First-principles data

At the r2SCAN level, an O atom (bonded to 1 In and 2 Ga; 2.91 Å from the defect) at interstitial H (charge -1; as H on metal; nearest metals Ga at 1.6 Å, Zn at 1.7 Å, In at 3.3 Å, Ga at 3.4 Å and In at 3.4 Å) in InGaZnO4 in a low-density amorphous state at 5.24 g/cm³ (remark: not checked against measurements; a learned potential made the glass; usually not the lowest form at this charge; without the cell's charged background, about 0.2 eV higher per unit of positive charge; with the core hole its sign may differ) shows an initial-state O 1s binding-energy shift (relative to its element's mean in the defect-free film) of 0.39 eV and an initial-state O 1s binding-energy shift (relative to the same atom without the defect) of -0.01 eV.
According to r2SCAN, an O atom (bonded to 4 In; 3.37 Å from the defect) at interstitial H (charge -1; as H on metal; nearest metals Zn at 1.7 Å, Zn at 1.8 Å, In at 2.2 Å, Zn at 3.3 Å and Zn at 3.3 Å) in amorphous ternary oxide containing indium and zinc in a mole ratio of 1 to 1 (remark: not checked against measurements; a learned potential made the glass; usually not the lowest form at this charge; includes a lasting rearrangement of the glass; without the cell's charged background, about 0.2 eV higher per unit of positive charge; with the core hole its sign may differ) has an initial-state O 1s binding-energy shift (relative to its element's mean in the defect-free film) of 0.48 eV and an initial-state O 1s binding-energy shift (relative to the same atom without the defect) of -0.16 eV.
According to r2SCAN, an O atom (bonded to 3 In and 1 Ga; to 3 In without the defect; 3.12 Å from the defect) at an O vacancy holding one H (charge -1; as H on metal; the missing O was bonded to 3 In and 1 Ga; nearest metals Ga at 1.6 Å, In at 2.2 Å, In at 2.4 Å, In at 2.5 Å and Ga at 3.4 Å) in a-In–Ga–Zn–O with cation ratio In:Ga:Zn = 2:1:2 (remark: not checked against measurements; a learned potential made the glass; it may ionize in a larger cell; metals trap two of the electrons, and in HSE06 such forms are almost never as stable as charge +1; includes a lasting rearrangement of the glass; without the cell's charged background, about 0.2 eV higher per unit of positive charge; with the core hole its sign may differ) has an initial-state O 1s binding-energy shift (relative to its element's mean in the defect-free film) of 0.29 eV and an initial-state O 1s binding-energy shift (relative to the same atom without the defect) of 0.44 eV.
According to r2SCAN, an O atom (neighbours Ga at 1.85 Å (which has 5 O), In at 2.08 Å (6 O), In at 2.13 Å (6 O)) in a-In–Ga–Zn–O with cation ratio In:Ga:Zn = 2:1:1 (defect-free, melt-quenched sample 2) (remark: not checked against measurements; a learned potential made the glass) has an initial-state O 1s binding-energy shift (relative to its element's mean in the defect-free film) of -0.78 eV.
At the r2SCAN level, an O atom (neighbours Zn at 1.92 Å (which has 4 O), Zn at 1.97 Å (4 O), Zn at 1.98 Å (4 O), Zn at 1.99 Å (4 O)) in amorphous In-Ga-Zn oxide (In:Ga:Zn = 1:1:4) (defect-free, quenched sample 2) (remark: not checked against measurements; a learned potential made the glass) shows an initial-state O 1s binding-energy shift (relative to its element's mean in the defect-free film) of 0.04 eV.
According to r2SCAN, an O atom (bonded to 4 Zn; 2.79 Å from the defect) at an O vacancy holding one H (charge -1; as H on metal; the missing O was bonded to 1 In, 1 Ga and 2 Zn; nearest metals In at 1.7 Å, In at 2.1 Å, Zn at 2.2 Å, Ga at 2.7 Å and Zn at 3.2 Å) in a-In–Ga–Zn–O with cation ratio In:Ga:Zn = 1:1:2 (remark: not checked against measurements; a learned potential made the glass; metals trap two of the electrons, and in HSE06 such forms are almost never as stable as charge +1; includes a lasting rearrangement of the glass; without the cell's charged background, about 0.2 eV higher per unit of positive charge; with the core hole its sign may differ) has an initial-state O 1s binding-energy shift (relative to its element's mean in the defect-free film) of 0.05 eV and an initial-state O 1s binding-energy shift (relative to the same atom without the defect) of -0.21 eV.
At the r2SCAN level, an O atom (bonded to 2 In and 2 Ga; 3.06 Å from the defect) at an O vacancy (charge 0; the missing O was bonded to 2 In and 1 Ga; nearest metals Ga at 1.6 Å, In at 2.2 Å, In at 2.6 Å, Ga at 3.0 Å and In at 3.6 Å) in amorphous ternary oxide containing indium and gallium in a mole ratio of 3 to 1 (remark: not checked against measurements; a learned potential made the glass; with the core hole its sign may differ) shows an initial-state O 1s binding-energy shift (relative to its element's mean in the defect-free film) of 0.35 eV and an initial-state O 1s binding-energy shift (relative to the same atom without the defect) of -0.07 eV.
At the r2SCAN level, an O atom (bonded to 3 In; 3.08 Å from the defect) at an O vacancy holding two H (charge +2; as one H on metal and a hydroxyl; the missing O was bonded to 2 In and 1 Ga; nearest metals In at 2.1 Å, In at 2.4 Å, Ga at 2.4 Å, Ga at 3.2 Å and Zn at 3.5 Å) in a-In–Ga–Zn–O with cation ratio In:Ga:Zn = 3:1:2 (remark: not checked against measurements; a learned potential made the glass; without the cell's charged background, about 0.2 eV higher per unit of positive charge; with the core hole its sign may differ) shows an initial-state O 1s binding-energy shift (relative to its element's mean in the defect-free film) of -0.30 eV and an initial-state O 1s binding-energy shift (relative to the same atom without the defect) of 0.17 eV.
At the r2SCAN level, an O atom (bonded to 2 In and 1 Ga; to 2 In, 1 Ga and 1 Zn without the defect; 2.45 Å from the defect) at an O vacancy (charge +2; the missing O was bonded to 3 In and 1 Ga; nearest metals In at 2.2 Å, In at 2.3 Å, In at 2.4 Å, Ga at 2.4 Å and In at 3.1 Å) in amorphous In-Ga-Zn oxide (In:Ga:Zn = 4:1:1) (remark: not checked against measurements; a learned potential made the glass; without the cell's charged background, about 0.2 eV higher per unit of positive charge; with the core hole its sign may differ) shows an initial-state O 1s binding-energy shift (relative to its element's mean in the defect-free film) of 0.18 eV and an initial-state O 1s binding-energy shift (relative to the same atom without the defect) of 0.35 eV.
According to r2SCAN, an O atom (bonded to 1 Ga and 2 Zn; 3.15 Å from the defect) at an O vacancy (charge 0; the missing O was bonded to 1 Ga and 2 Zn; nearest metals Zn at 1.4 Å, Ga at 1.5 Å, Zn at 2.2 Å, Ga at 3.2 Å and Ga at 3.5 Å) in amorphous ternary oxide containing gallium and zinc in a mole ratio of 1 to 2 (remark: not checked against measurements; a learned potential made the glass; with the core hole its sign may differ) has an initial-state O 1s binding-energy shift (relative to its element's mean in the defect-free film) of 0.00 eV and an initial-state O 1s binding-energy shift (relative to the same atom without the defect) of 0.09 eV.
According to r2SCAN, an O atom (bonded to 2 In and 1 Zn; 1.54 Å from the defect) at interstitial H (charge +1; as a hydroxyl; nearest metals Zn at 2.4 Å, Zn at 2.4 Å, In at 2.7 Å, In at 2.8 Å and In at 2.8 Å) in a-In–Ga–Zn–O with cation ratio In:Ga:Zn = 2:1:3 (remark: not checked against measurements; a learned potential made the glass; without the cell's charged background, about 0.2 eV higher per unit of positive charge; with the core hole its sign may differ) has an initial-state O 1s binding-energy shift (relative to its element's mean in the defect-free film) of -0.26 eV and an initial-state O 1s binding-energy shift (relative to the same atom without the defect) of -0.10 eV.
According to r2SCAN, an O atom (bonded to 4 Zn; 3.91 Å from the defect) at interstitial H (charge +1; as a hydroxyl; nearest metals Zn at 2.4 Å, Zn at 2.4 Å, Zn at 2.6 Å, Zn at 2.7 Å and Zn at 2.7 Å) in amorphous ternary oxide containing indium and zinc in a mole ratio of 1 to 5 (remark: not checked against measurements; a learned potential made the glass; without the cell's charged background, about 0.2 eV higher per unit of positive charge; with the core hole its sign may differ) has an initial-state O 1s binding-energy shift (relative to its element's mean in the defect-free film) of -0.42 eV and an initial-state O 1s binding-energy shift (relative to the same atom without the defect) of 0.14 eV.
According to r2SCAN, an O atom (bonded to 2 In and 2 Ga; to 1 In and 2 Ga without the defect; 3.30 Å from the defect) at interstitial H (charge -1; as H on metal; nearest metals In at 1.7 Å, Ga at 2.5 Å, Ga at 2.6 Å, Ga at 3.3 Å and Ga at 3.3 Å) in amorphous In-Ga-Zn oxide (In:Ga:Zn = 2:2:1) (remark: not checked against measurements; a learned potential made the glass; the structure isn't a minimum in HSE06; usually not the lowest form at this charge; without the cell's charged background, about 0.2 eV higher per unit of positive charge; with the core hole its sign may differ) has an initial-state O 1s binding-energy shift (relative to its element's mean in the defect-free film) of 0.37 eV and an initial-state O 1s binding-energy shift (relative to the same atom without the defect) of -0.12 eV.
According to r2SCAN, an O atom (bonded to 3 Ga; 1.51 Å from the defect) at an O vacancy (charge +2; the missing O was bonded to 3 Ga; nearest metals Ga at 1.9 Å, Ga at 2.0 Å, Ga at 2.1 Å, Ga at 2.7 Å and Ga at 2.9 Å) in non-crystalline Ga2O3 (remark: not checked against measurements; a learned potential made the glass; without the cell's charged background, about 0.2 eV higher per unit of positive charge; with the core hole its sign may differ) has an initial-state O 1s binding-energy shift (relative to its element's mean in the defect-free film) of 0.57 eV and an initial-state O 1s binding-energy shift (relative to the same atom without the defect) of 0.33 eV.
According to r2SCAN, an O atom (bonded to 2 Ga and 1 Zn; 3.84 Å from the defect) at an O vacancy (charge 0; the missing O was bonded to 3 Ga; nearest metals Ga at 1.4 Å, Ga at 1.6 Å, Ga at 2.3 Å, Ga at 3.4 Å and Zn at 3.4 Å) in amorphous ternary oxide containing gallium and zinc in a mole ratio of 2 to 1 (remark: not checked against measurements; a learned potential made the glass; with the core hole its sign may differ) has an initial-state O 1s binding-energy shift (relative to its element's mean in the defect-free film) of -0.50 eV and an initial-state O 1s binding-energy shift (relative to the same atom without the defect) of -0.07 eV.
According to r2SCAN, an O atom (bonded to 1 In and 2 Ga; 3.75 Å from the defect) at an O vacancy holding two H (charge +2; as one H on metal and a hydroxyl; the missing O was bonded to 2 In and 1 Ga; nearest metals Ga at 1.9 Å, In at 2.3 Å, In at 2.3 Å, Ga at 3.6 Å and In at 3.7 Å) in amorphous ternary oxide containing indium and gallium in a mole ratio of 1 to 1 (remark: not checked against measurements; a learned potential made the glass; without the cell's charged background, about 0.2 eV higher per unit of positive charge; with the core hole its sign may differ) has an initial-state O 1s binding-energy shift (relative to its element's mean in the defect-free film) of -0.50 eV and an initial-state O 1s binding-energy shift (relative to the same atom without the defect) of -0.06 eV.
According to r2SCAN, an O atom (neighbours Ga at 1.86 Å (which has 5 O), In at 2.04 Å (5 O), In at 2.14 Å (6 O); H at 2.26 Å; 2.26 Å from the defect) at interstitial H (charge -1; as H on metal; nearest metals Ga at 1.5 Å, Ga at 2.1 Å, In at 2.8 Å, Ga at 2.8 Å and In at 2.9 Å) in amorphous ternary oxide containing indium and gallium in a mole ratio of 1 to 2 (remark: not checked against measurements; a learned potential made the glass; usually not the lowest form at this charge; without the cell's charged background, about 0.2 eV higher per unit of positive charge; with the core hole its sign may differ) has an initial-state O 1s binding-energy shift (relative to its element's mean in the defect-free film) of -0.26 eV and an initial-state O 1s binding-energy shift (relative to the same atom without the defect) of -0.88 eV.
According to r2SCAN, an O atom (bonded to 1 Ga and 2 Zn; 2.99 Å from the defect) at interstitial H (charge -1; as a hydroxyl; nearest metals Ga at 2.5 Å, Ga at 2.6 Å, Ga at 2.9 Å, Ga at 3.0 Å and Zn at 3.2 Å) in amorphous In-Ga-Zn oxide (In:Ga:Zn = 1:2:1) (remark: not checked against measurements; a learned potential made the glass; metals trap two of the electrons, and in HSE06 such forms are almost never as stable as charge +1; without the cell's charged background, about 0.2 eV higher per unit of positive charge; with the core hole its sign may differ) has an initial-state O 1s binding-energy shift (relative to its element's mean in the defect-free film) of -0.10 eV and an initial-state O 1s binding-energy shift (relative to the same atom without the defect) of 0.02 eV.
According to r2SCAN, an O atom (neighbours Ga at 1.82 Å (which has 4 O), In at 2.04 Å (4 O), In at 2.18 Å (5 O); 2.54 Å from the defect) at an O vacancy holding one H (charge +1; as H on metal; the missing O was bonded to 3 In and 1 Ga; nearest metals In at 1.9 Å, In at 2.2 Å, In at 2.6 Å, Ga at 2.7 Å and In at 3.8 Å) in a-In–Ga–Zn–O with cation ratio In:Ga:Zn = 3:2:1 (remark: not checked against measurements; a learned potential made the glass; without the cell's charged background, about 0.2 eV higher per unit of positive charge; with the core hole its sign may differ) has an initial-state O 1s binding-energy shift (relative to its element's mean in the defect-free film) of 0.41 eV and an initial-state O 1s binding-energy shift (relative to the same atom without the defect) of 0.29 eV.
At the r2SCAN level, an O atom (bonded to 2 In and 1 Ga; 2.91 Å from the defect) at interstitial H (charge +1; as a hydroxyl; nearest metals Ga at 2.4 Å, In at 2.7 Å, In at 2.7 Å, Ga at 3.0 Å and Zn at 3.3 Å) in a-In–Ga–Zn–O with cation ratio In:Ga:Zn = 1:3:2 (remark: not checked against measurements; a learned potential made the glass; without the cell's charged background, about 0.2 eV higher per unit of positive charge; with the core hole its sign may differ) shows an initial-state O 1s binding-energy shift (relative to its element's mean in the defect-free film) of -0.01 eV and an initial-state O 1s binding-energy shift (relative to the same atom without the defect) of 0.35 eV.
According to r2SCAN, an O atom (of a hydroxyl; neighbours Zn at 2.02 Å (which has 4 O), Zn at 2.11 Å (5 O), Zn at 2.12 Å (4 O); H at 0.968 Å; 0.97 Å from the defect) at interstitial H (charge +1; as a hydroxyl; nearest metals Zn at 2.3 Å, Zn at 2.4 Å, Zn at 2.5 Å, Zn at 2.7 Å and Zn at 2.7 Å) in amorphous Ga-Zn oxide (Ga:Zn = 1:5) (remark: not checked against measurements; a learned potential made the glass; includes a lasting rearrangement of the glass; without the cell's charged background, about 0.2 eV higher per unit of positive charge; with the core hole its sign may differ) has an initial-state O 1s binding-energy shift (relative to its element's mean in the defect-free film) of 0.60 eV and an initial-state O 1s binding-energy shift (relative to the same atom without the defect) of 1.17 eV.
According to r2SCAN, an O atom (bonded to 2 In and 2 Zn; 3.45 Å from the defect) at interstitial H (charge +1; as a hydroxyl; nearest metals In at 2.5 Å, In at 2.7 Å, In at 2.7 Å, Zn at 2.8 Å and Zn at 3.0 Å) in a-In–Ga–Zn–O with cation ratio In:Ga:Zn = 5:1:6 (remark: not checked against measurements; a learned potential made the glass; without the cell's charged background, about 0.2 eV higher per unit of positive charge; with the core hole its sign may differ) has an initial-state O 1s binding-energy shift (relative to its element's mean in the defect-free film) of -0.34 eV and an initial-state O 1s binding-energy shift (relative to the same atom without the defect) of -0.20 eV.
At the r2SCAN level, an O atom (bonded to 1 In, 1 Ga and 1 Zn; 3.36 Å from the defect) at an O vacancy (charge +2; the missing O was bonded to 2 In, 1 Ga and 1 Zn; nearest metals In at 2.0 Å, Zn at 2.2 Å, Ga at 2.3 Å, In at 2.7 Å and Zn at 3.3 Å) in a-In–Ga–Zn–O with cation ratio In:Ga:Zn = 1:3:6 (remark: not checked against measurements; a learned potential made the glass; includes a lasting rearrangement of the glass; without the cell's charged background, about 0.2 eV higher per unit of positive charge; with the core hole its sign may differ) shows an initial-state O 1s binding-energy shift (relative to its element's mean in the defect-free film) of -0.70 eV and an initial-state O 1s binding-energy shift (relative to the same atom without the defect) of -0.01 eV.
At the r2SCAN level, an O atom (bonded to 3 In; 3.72 Å from the defect) at interstitial H (charge -1; as H on metal; nearest metals In at 1.8 Å, In at 1.8 Å, In at 3.2 Å, In at 3.3 Å and In at 3.5 Å) in amorphous In-Ga-Zn oxide (In:Ga:Zn = 10:1:1) (remark: not checked against measurements; a learned potential made the glass; usually not the lowest form at this charge; includes a lasting rearrangement of the glass; without the cell's charged background, about 0.2 eV higher per unit of positive charge; with the core hole its sign may differ) shows an initial-state O 1s binding-energy shift (relative to its element's mean in the defect-free film) of -0.27 eV and an initial-state O 1s binding-energy shift (relative to the same atom without the defect) of -0.23 eV.
At the r2SCAN level, an O atom (neighbours Ga at 1.82 Å (which has 4 O), Ga at 1.88 Å (4 O), Zn at 1.99 Å (4 O); H at 2.27 Å; 2.27 Å from the defect) at interstitial H (charge -1; as H on metal; nearest metals Ga at 1.6 Å, Ga at 1.7 Å, Ga at 2.9 Å, Ga at 3.1 Å and Ga at 3.2 Å) in amorphous In-Ga-Zn oxide (In:Ga:Zn = 1:4:1) (remark: not checked against measurements; a learned potential made the glass; usually not the lowest form at this charge; without the cell's charged background, about 0.2 eV higher per unit of positive charge; with the core hole its sign may differ) shows an initial-state O 1s binding-energy shift (relative to its element's mean in the defect-free film) of -0.61 eV and an initial-state O 1s binding-energy shift (relative to the same atom without the defect) of -1.12 eV.
At the r2SCAN level, an O atom (bonded to 3 In; 2.33 Å from the defect) at interstitial H (charge +1; as a hydroxyl; nearest metals In at 2.7 Å, In at 2.7 Å, In at 2.7 Å, In at 2.8 Å and In at 2.9 Å) in amorphous In2O3 (remark: not checked against measurements; a learned potential made the glass; without the cell's charged background, about 0.2 eV higher per unit of positive charge; with the core hole its sign may differ) shows an initial-state O 1s binding-energy shift (relative to its element's mean in the defect-free film) of 0.06 eV and an initial-state O 1s binding-energy shift (relative to the same atom without the defect) of 0.12 eV.
According to r2SCAN, an O atom (bonded to 4 In; 2.29 Å from the defect) at interstitial H (charge -1; as H on metal; nearest metals In at 1.9 Å, In at 1.9 Å, In at 2.5 Å, In at 2.8 Å and Zn at 3.3 Å) in amorphous In-Ga-Zn oxide (In:Ga:Zn = 5:1:3) (remark: not checked against measurements; a learned potential made the glass; usually not the lowest form at this charge; without the cell's charged background, about 0.2 eV higher per unit of positive charge; with the core hole its sign may differ) has an initial-state O 1s binding-energy shift (relative to its element's mean in the defect-free film) of -0.36 eV and an initial-state O 1s binding-energy shift (relative to the same atom without the defect) of -0.45 eV.
At the r2SCAN level, an O atom (bonded to 3 Ga; 1.79 Å from the defect) at interstitial H (charge -1; as a hydroxyl; nearest metals Zn at 2.3 Å, Zn at 2.4 Å, Ga at 2.5 Å, Ga at 2.6 Å and In at 2.6 Å) in a-In–Ga–Zn–O with cation ratio In:Ga:Zn = 3:1:1 (remark: not checked against measurements; a learned potential made the glass; it may ionize in a larger cell; metals trap two of the electrons, and in HSE06 such forms are almost never as stable as charge +1; without the cell's charged background, about 0.2 eV higher per unit of positive charge; with the core hole its sign may differ) shows an initial-state O 1s binding-energy shift (relative to its element's mean in the defect-free film) of 0.74 eV and an initial-state O 1s binding-energy shift (relative to the same atom without the defect) of 0.04 eV.
At the r2SCAN level, an O atom (bonded to 1 In and 2 Zn; 3.97 Å from the defect) at an O vacancy holding one H (charge -1; as H on metal; the missing O was bonded to 1 In and 2 Zn; nearest metals Zn at 1.8 Å, Zn at 2.0 Å, In at 2.2 Å, In at 3.2 Å and Zn at 3.3 Å) in amorphous ternary oxide containing indium and zinc in a mole ratio of 1 to 2 (remark: not checked against measurements; a learned potential made the glass; it may ionize in a larger cell; metals trap two of the electrons, and in HSE06 such forms are almost never as stable as charge +1; without the cell's charged background, about 0.2 eV higher per unit of positive charge; with the core hole its sign may differ) shows an initial-state O 1s binding-energy shift (relative to its element's mean in the defect-free film) of 0.35 eV and an initial-state O 1s binding-energy shift (relative to the same atom without the defect) of 0.04 eV.